Simulation summary

compound  symmetry  theory  enthalpy of mixing ΔH_mix from the R3m end members SnGe2C and SnSi2C [meV/atom]
Sn3Si4Ge2C3  Cm  SG4  36.67